Computed values

r2SCAN run on ordered Sn₀.₃₇₅Si₀.₁₂₅Ge₀.₅ [P-43m], antimony at the silicon position (Sb_Si), 1/4 substitution (remark: doubtful) finished: DOS within ~0.4 eV of EF = 0.131 states/eV per atom
LDA run on ordered Ta₀.₅Nb₀.₅WSe₄ [Pmm2] finished: DOS within ~0.4 eV of EF = 0.381 states/eV per atom